First-principles data

Crystal  Space group  Method  Result  lab value
Sc2CrTaN4  P63/mmc, No. 194  r²SCAN  density 7.60 g/cm³; energy above competing phases -11 meV/atom; cohesive energy 6.54 eV/atom; states at Fermi level 0.03 per eV per atom  -
Pd3Se5Cl  P-1  r2SCAN+rVV10  density 6.31 g/cm³; energy above competing phases 24 meV/atom; cohesive energy 3.51 eV/atom  -
Ca2BeF6  C2, No. 5  r2SCAN+rVV10  density 3.10 g/cm³; energy above competing phases 51 meV/atom; cohesive energy 5.50 eV/atom  -
AcScO3  Pnma, No. 62  r²SCAN  density 7.64 g/cm³; energy above competing phases -95 meV/atom; cohesive energy 7.04 eV/atom  -
ZrH3  Pm-3n  r²SCAN  density 5.48 g/cm³; energy above competing phases 72 meV/atom; cohesive energy 3.58 eV/atom; states at Fermi level 0.21 per eV per atom  -
Ni5CuSiAs2  Amm2  r²SCAN  density 8.15 g/cm³; cohesive energy 4.45 eV/atom; states at Fermi level 0.51 per eV per atom  -
CoMnF8  P-1  r²SCAN  density 3.70 g/cm³; cohesive energy 3.67 eV/atom  -
SiNF  Pca21, No. 29  optB86b-vdW  density 2.89 g/cm³; energy above competing phases -20 meV/atom  -
NiSe6I2  P-1  r2SCAN+rVV10  density 5.02 g/cm³; energy above competing phases 82 meV/atom; cohesive energy 2.71 eV/atom  -
KPt2Be  R-3m, No. 166  r2SCAN+rVV10  density 7.85 g/cm³; energy above competing phases 302 meV/atom; cohesive energy 4.41 eV/atom; states at Fermi level 0.61 per eV per atom  -
La2PoI2  R-3m, No. 166  r2SCAN+rVV10  density 6.20 g/cm³; cohesive energy 4.32 eV/atom; states at Fermi level 0.56 per eV per atom  -
Pb3P2S8  P213, No. 198  r2SCAN+rVV10  density 4.78 g/cm³; energy above competing phases -10 meV/atom; cohesive energy 3.69 eV/atom  density = 4.78 g/cm³ (cubic)
TiTaRe  I4mm, No. 107  PBEsol  density 14.51 g/cm³; states at Fermi level 0.83 per eV per atom  -
perovskite RbCaH3  -  r2SCAN+rVV10  density 2.36 g/cm³; energy above competing phases 13 meV/atom; cohesive energy 2.53 eV/atom  -
KSmPdO3  C2/m, No. 12  r²SCAN  density 6.23 g/cm³; energy above competing phases -5 meV/atom  -
V3NiB3  Cmcm, No. 63  r²SCAN  density 6.30 g/cm³; energy above competing phases 53 meV/atom; cohesive energy 6.06 eV/atom; states at Fermi level 0.57 per eV per atom  -